Simulation summary

Task: estimate the RPBE on rescaled r2SCAN geometries result for a freestanding 1.24-nm-diameter nanowire oriented along the [100] direction of TaAs (I41md, No. 109) (24 atoms per repeat, as Ta12As12) (remark: partly reconstructed from the ideal cut).
Answer: lowest atomic magnetic moment (negative if opposed to the largest) -0.01 μB and net sum of the atomic magnetic moments (per 24-atom cell) 0.60 μB

Task: estimate the HSE06 on r2SCAN geometries result for N_S at the S core of the 30° Shockley partial dislocation in ZnS (F-43m, No. 216) (Burgers vector 1/6⟨112⟩, line along ⟨110⟩, glide plane (111), core structure: glide set, unreconstructed, one defect per 15.2 Å of line) (remark: not checked against measurements).
Answer: most stable charge state (at the core, Fermi level at mid-gap) 1 e, most stable charge state (in the bulk, Fermi level at mid-gap) -1 e and transition level above the bulk valence band (0/-1, in the bulk) 0.15 eV

Task: estimate the rev-vdW-DF2 result for cyclo[CH(SiH)CHCHCHCH]* splitting into cyclo[CH(Si)CHCHCHCH]* and H* on Si-terminated HfSi(210) (lattice axes b < c < a).
Answer: Si-H distance in the transition state (breaking bond) 2.27 Å, magnitude of the transition state's imaginary frequency (rigid slab) 742 cm-1, net Bader charge on the adsorbate in the transition state -0.82 e and zero-point correction to the forward barrier -0.07 eV

Task: estimate the optB88-vdW//rev-vdW-DF2 result for Ni(EtCp)2 adsorbed on Ni/Si-terminated NiSi(111) precovered with 2.6 H per nm² (1.54 nm² cell) (remark: the same calculation in rev-vdW-DF2 missed its lab check on clean surfaces).
Answer: adsorption energy (negative if bound) -1.87 eV and change in adsorption energy from the clean surface (positive if weaker) 0.35 eV

Task: estimate the DFT (r2SCAN) result for carbon at the sulfur position neighboring carbon at the sulfur position in molybdenite (MoS2) (P63/mmc, No. 194) (2H polytype, at the measured lattice, charge 0, D3h symmetry, local vibrational mode: the 3rd highest of 5, shared by the defect's C and C, 2-fold degenerate).
Answer: harmonic wavenumber 628 cm-1, harmonic wavenumber (from the fewer displacements used to compare functionals) 630 cm-1 and harmonic wavenumber (¹³C in place of ¹²C at both of the defect's C) 604 cm-1

Q: What does PBEsol ΔSCF on r2SCAN+rVV10 geometries give for an O atom (in C3H7O; bonded to C, and to Zn of the surface; accepting 2 H bonds from O) of reacted iPrOH (split into C3H7O (on Zn) and H (on O)) on hydroxylated wurtzite ZnO(0001), with 5.6 bridging OH per nm² (coverage 0.92 per nm²) (remark: not checked against measurements; the slab has an unscreened polarization field; other products may be lower)?
A: The core-level O 1s binding-energy shift (relative to O bonded to H and C in gaseous iPrOH) is -4.47 eV.

Q: What does binary-encounter-Bethe (BEB) theory on G0W0 levels//ωB97X-D3(BJ) give for gaseous Ni(MeCp)(allyl) (name: (allyl)(methylcyclopentadienyl)nickel) (remark: not checked against measurements)?
A: The total electron-impact ionization cross section at 50 eV is 25.7 Å², the total electron-impact ionization cross section at 70 eV is 27.4 Å², the total electron-impact ionization cross section at 100 eV is 27.0 Å², the total electron-impact ionization cross section at 200 eV is 22.2 Å², the total electron-impact ionization cross section at 500 eV is 13.6 Å² and the total electron-impact ionization cross section at 1000 eV is 8.46 Å².

Task: estimate the DFT (PBEsol) result for wurtzite AlN co-doped with B (12.5% of cation sites) and Gd (12.5% of cation sites) (stress-free, one quasi-random Al36B6Gd6N48 cell, uniform polarization reversal through the layered hexagonal structure).
Answer: spontaneous polarization (half the charge switched along c) 129.8 μC/cm²

Task: estimate the HSE06+D3(BJ) result for the H interstitial near the amorphous HfO2/monolayer MoS2 interface (0.4 Å into the monolayer MoS2 from interface 2, bonded to 1 O at charge +1, bonded to 1 Hf at charge -1) (remark: one site in one model; one charge is only metastable; this method missed its lab check; includes rebonding).
Answer: vertical level above valence band of monolayer MoS2 (charge 0 to +1) 0.86 eV, relaxation energy after the vertical transition (charge 0 to +1) 3.40 eV and mass-weighted displacement ΔQ between the charge states (+1/0) 8.8 amu^½ Å

Task: estimate the HSE06 ΔSCF on r2SCAN geometries result for magnesium at the copper position neighboring magnesium at the copper position in cuprite Cu2O (charge +2, atom: Mg with 4 O at 1.94 to 2.12 Å, part of the defect) (remark: such values missed their lab check, which had only other elements; the frozen core may make Mg's shifts 10 to 20% too large).
Answer: core-level Mg 2p binding-energy shift (relative to Mg on Cu's site at charge +1) 0.57 eV

Q: What does hybrid DFT (HSE06) give for Mg on B's site next to Mg on B's site in BN (F-43m) (charge 0, spin 1, about C2v symmetry) (remark: probably depends on the cell's size)?
A: The net spin on all the B atoms is -0.05 electrons, the net spin on all the Mg atoms is 0.05 electrons and the net spin on all the N atoms is 2.00 electrons.

Task: estimate the DFT (r2SCAN) result for an O atom (bonded to 1 In and 3 Zn at 1.97 to 2.16 Å) (the higher in coupling of 2 such) in a-In-Zn-O (cation ratio In:Zn = 1:2) (defect-free, quenched sample 4) (remark: such values missed their lab check; a learned potential made the glass).
Answer: quadrupole coupling C_Q of ¹⁷O -2.43 MHz and field-gradient asymmetry η 0.70

Task: estimate the DFT (r2SCAN) result for vanadium at the tungsten position in WC (P-6m2, No. 187) (remark: not checked against measurements).
Answer: solution energy (against bulk V and bulk W) 0.07 eV

Q: What does DFT (r2SCAN) give for an In atom (bonded to 5 O; 3.99 Å from the defect) at interstitial H (charge -1; as H on metal; nearest metals Ga at 1.5 Å, In at 2.0 Å, In at 2.8 Å, Ga at 3.1 Å and In at 3.5 Å) in amorphous In-Ga oxide (In:Ga = 1:1) (remark: not checked against measurements; a learned potential made the glass; usually not the lowest form at this charge; without the cell's charged background, about 0.2 eV higher per unit of positive charge; with the core hole its sign may differ)?
A: The initial-state In 1s binding-energy shift (relative to its element's mean in the defect-free film) is 0.04 eV and the initial-state In 1s binding-energy shift (relative to the same atom without the defect) is 0.03 eV.

Task: estimate the rev-vdW-DF2 result for the transition state for F diffusion into Si/Ti-terminated Ti5Si3(0001) (2.1 F atoms/nm², between its most stable site up to 2.15 Å deep and that 2.15 to 4.3 Å deep).
Answer: vibrational frequency of F in the fixed host (lower of two modes across the path) 392 cm⁻¹ and vibrational frequency of F in the fixed host (higher of two modes across the path) 396 cm⁻¹

Q: What does RPBE//r2SCAN+rVV10 give for the etch step NF3(g) → 2 F (each on 1 Zr) + F (on 2 Zr) + N (on 1 O), which forms NO, with the surface's Zr-O and Zr-O parted, where the NO is held as a cation (NF3 breaking its N-F bond) on clean (-111)-oriented slab of monoclinic ZrO2 (1.33 nm² cell) (remark: not checked against measurements)?
A: The activation barrier (from the adsorbed state) is 0.29 eV, the transition-state energy (relative to the separated reactants) is 0.51 eV, the reverse barrier is 5.01 eV and the overall barrier (largest rise from any state to a later one) is 0.51 eV.

Task: estimate the r2SCAN+rVV10 result for a single adsorbed titanium atom on (110)-oriented copper strained 3% in biaxial tension (remark: the adatom is metastable, as it's lower once it enters or rearranges the surface).
Answer: energy change on exchange with a surface atom -0.318 eV

Q: What does rev-vdW-DF2 give for SiH2I2 on the Si-terminated tetragonal MoSi2(112) surface at an initial F coverage of 14.5 atoms/nm² (1.24 nm² cell) (remark: the surface itself rearranges; an adsorbed state may be short-lived; the layer has a lower arrangement that the search missed; may include a further rebuilding of the surface)?
A: The longest I-Si bond length within the adsorbate is 2.46 Å and the longest Si-H bond length within the adsorbate is 1.49 Å.

Task: estimate the r2SCAN+rVV10 result for a bilayer of SnSSe (S-Sn-Se from the bottom) on SnSSe (Se-Sn-S from the bottom) sliding from AcB CaB to AcB AbC stacking (sites lettered from the bottom, anions in capitals) (remark: not checked against measurements).
Answer: lattice constant (fixed at the lone layer's) 3.736 Å, magnitude of the electrostatic potential step across a lone SnSSe layer on this lattice 0.301 V, change in the electrostatic potential step (vacuum above minus below) 37.2 mV, switchable 2D polarization (half the magnitude of the change in the vertical dipole per area) 0.165 pC/m, interlayer binding energy 15.57 meV/Å² and sliding barrier 19.09 meV per unit cell

Q: What does harmonic transition-state theory on optB88-vdW//rev-vdW-DF2 give for the reaction RhH(CO)4* → Rh(CO)4* + H* on Rh(111) precovered with 6.0 NH per nm² (1.01 nm² cell) (remark: the same calculation in rev-vdW-DF2 missed its lab check on clean surfaces' barriers; the layer rearranges into a higher form than its reference, and a lower one may exist; may be too fast, as any rise to the separated fragments isn't counted)?
A: The log10 of the reaction probability per collision from the gas (300 °C, if the layer doesn't block it) is 0.0.

Task: estimate the PW6B95-D3(BJ)//ωB97X-D3(BJ) result for the gas-phase protolysis MoH2(EtCp)2 + N2H4 → MoH2(NH2NH)(EtCp) + EtCpH (EtCpH: 1-ethylcyclopentadiene) (remark: the same calculation in ωB97M-V missed its lab check on activation energies).
Answer: activation enthalpy at 298 K (from separated reactants, singlet path) 157.7 kJ/mol

Task: estimate the r2SCAN-D4/SMD//B3LYP-D4 result for HF-induced splitting of GeH2(SiH3)-SiH3 (SiGe model cluster) at its Ge–Si bond under aqueous conditions (6 further explicit waters, etchant at 1 mol/L, direct path with no adduct) (remark: this method missed its lab check; ωB97M-V's barriers for Ge and SiGe are far above those from measured etch rates).
Answer: Gibbs energy barrier at 25 °C (largest rise from the reactants or any minimum reached first) 165.3 kJ/mol and log10 of the Eyring rate per bond in s⁻¹ (25 °C, 1 mol/L of etchant) -16.2

Task: estimate the hybrid DFT (HSE06) result for an O vacancy near the interface of amorphous La2O3 on amorphous SiO2 (0.3 Å into the amorphous SiO2 from interface 1, at a site bonded to 2 La + 1 Si) (remark: one site in one model; not converged with the cell's size; this method missed its lab check).
Answer: transition level above valence band of amorphous La2O3 (+2/0) 2.47 eV, transition level below conduction band of amorphous La2O3 (+2/0) 2.25 eV, transition level above valence band of amorphous SiO2 (+2/0) 4.52 eV and transition level below conduction band of amorphous SiO2 (+2/0) 2.95 eV

Task: estimate the TASK on r2SCAN geometries result for heavily Sb-doped Si3Ge (P-4m2) with 1.04% substitution on the Si sublattice (3.8×10²⁰ cm⁻³) (ordered alloy, periodic array of neutral dopants, site beside 2 Si and 2 Ge, at the undoped r2SCAN lattice, site symmetry mm2, no spin-orbit coupling) (remark: the same calculation in HSE06 missed its lab check; another form is close in energy, and other methods may prefer it).
Answer: optical effective mass along c (undoped host with as many electrons in rigid bands) 0.345 m_e and optical effective mass perpendicular to c (undoped host with as many electrons in rigid bands) 0.496 m_e